cobalt disilicide in Fm-3m, No. 225, suspended (111)-oriented film, 3.07 nm in thickness,, 30 atomic planes, both surfaces ending in Si 0.77 Å above the adjacent Co plane as cut, ordered F overlayer adsorbed on the upper surface at a coverage of 8.2 atoms nm⁻² | r2SCAN | optimized spacing between layers 1 and 2, counted from the top surface: 0.745 Å | optimized spacing between layers 2 and 3, counted from the top surface: 0.530 Å | optimized spacing between layers 3 and 4, counted from the top surface: 1.695 Å